Simulation summary

When an In atom (neighbours O at 2.06, 2.10, 2.10, 2.28 and 2.36 Å; nearest metal Ga at 2.96 Å; 2.15 Å from the defect) at an O vacancy (charge +1; the missing O was bonded to 2 In and 1 Ga; nearest metals Ga at 1.9 Å, In at 2.1 Å, In at 3.0 Å, Ga at 3.7 Å and Ga at 3.7 Å) in amorphous InGaZnO4 is calculated with r2SCAN (remark: a learned potential made the glass; it may ionize in a larger cell; this form is never the stable one in HSE06), the net s spin on the atom (in its PAW sphere) is 0.021 electrons, the net p spin on the atom (in its PAW sphere) is 0.023 electrons and the net d spin on the atom (in its PAW sphere) is 0.009 electrons.